ReW<sub>3</sub>S<sub>4</sub>Se<sub>4</sub> [R3m, no. 160] was studied in LDA, where its calculated electronic band gap equals 0.00 eV.

Within PBE, the (100) surface of tetragonal SrHfO3 [I4/mcm] (8.7 Å film) is found to have an E<sub>vac</sub> − E<sub>VBM</sub> of 5.92 eV.

A neutral Ti vacancy (site 2 of 2) in Pb<sub>3</sub>ZrTi<sub>2</sub>O<sub>9</sub> [P4mm, no. 99] (pure-element reservoirs, 30-atom supercell) was studied in PBE, where its formation energy equals 12.03 eV.

Within PET-OMAD-S (machine-learned potential), PbSnSSe [P3m1] is found to have a G<sub>VRH</sub> of 19.54 GPa, a Hill-averaged Young's modulus of 48.25 GPa, a C<sub>11</sub> of 49.83 GPa, a C<sub>12</sub> of 21.35 GPa, a C<sub>13</sub> of 20.24 GPa and a C<sub>33</sub> of 49.18 GPa.

A Cd-for-Mg substitution in a sheet of MgH<sub>2</sub>O<sub>2</sub> (sublattice concentration 1/7) was studied in HSE06@PBE, where its E<sub>vac</sub> − E<sub>VBM</sub> equals 5.63 eV.

Within PBEsol, a neutral Li interstitial in α-quartz SiO2 [P3221] (27-atom cell, O-rich) is found to have a formation energy of 1.34 eV.

delta-TiH<sub>2</sub> (111) (slab thickness = 12.8 Å) was studied in LDA, where its electron work function equals 4.63 eV.

AlVO<sub>4</sub> [I-4m2, no. 119] was studied in HSE06, where its calculated electronic band gap equals 1.57 eV.